Calculated properties

r²SCAN gives an O atom (bonded to 1 In, 1 Ga and 2 Zn; 2.97 Å from the defect) at an O vacancy (charge 0; the missing O was bonded to 3 In and 1 Zn; nearest metals In at 1.7 Å, Zn at 2.0 Å, In at 2.5 Å, In at 2.9 Å and In at 2.9 Å) in amorphous InGaZnO$_{4}$ with a low mass density of 5.53 g cm⁻³ (remark: such values missed their lab check; a learned potential made the glass) a NQCC C_Q for ¹⁷O of -3.33 MHz and an EFG asymmetry parameter η of 0.33.